[r2SCAN+SOC] Ta5Te2, Nb_Ta (next to 13 Ta and 1 Te) in a sheet, substituted fraction x = 1/20 (remark: doubtful: it includes the strain energy of another functional's geometry): substitutional energy = -0.02 eV
[HSE06] orthorhombic Zr2TiGeO8 (Cmmm), P_O (next to 1 Ge and 2 Zr), substituted fraction x = 1/32: calculated largest energy gap near the Fermi level = 1.549 eV, calculated E_gap (HOMO-LUMO) = 1.549 eV, cell spin magnetic moment = 1 Bohr magnetons, highest spin moment of any atom = 0.419 Bohr magnetons
[PBEsol] tetragonal Sr2AgCu3As4 (P-4m2), Ag_Cu^0 (4-fold site), 30-atom supercell: electronic DOS in a window of about ±0.4 eV centered on the Fermi energy = 0.327 states/eV per atom
[BEEF-vdW] CuZn2P2O8 (P-1), (001) surface, 18.4 Å film (remark: doubtful: it includes the strain energy of another functional's geometry): surface energy = 0.32 J/m²
[mTASK] tetragonal MgAg2SiTe4 (I-42m): reciprocal of the direction-averaged inverse hole effective mass = 0.365 m0
[PBEsol] MgSc2Ru4Al (P4/mmm), Sn substituting for Al, 1 in 4: substitutional energy = 0.33 eV
[optB88-vdW] trigonal Hf3S2SeTe3 (P31m), 2D form, 3 monolayers (remark: doubtful): electron affinity = 4.82 eV
[PBEsol] orthorhombic V2Rh3 (Immm): calculated energy gap = 0.00 eV
[PBEsol] hexagonal La2YScO6 (P-6m2): elastic tensor component C12 = 95.71 GPa, elastic tensor component C13 = 52.32 GPa, elastic tensor component C33 = 334.0 GPa, elastic tensor component C44 = 26.56 GPa, Poisson's ratio (Voigt–Reuss–Hill average) = 0.349, isotropic aggregate VP = 6.046 km/s
[LDA] Pb4Cd3SnSe8 (Pm), neutral Cd vacancy (site 1 of 3), 32-atom cell, from the pure elements (remark: doubtful: it includes the strain energy of another functional's geometry): ΔEf = 1.16 eV
[TM] monoclinic Fe2Co3Ni2 (C2/m), (100) facet, slab thickness = 3.8 Å: WF = 4.28 eV
[HSE06] orthorhombic Zr4CO (Pnc2), O_i^0, 24-atom supercell: electronic DOS in a window of about ±0.4 eV centered on the Fermi energy = 0.459 states/eV per atom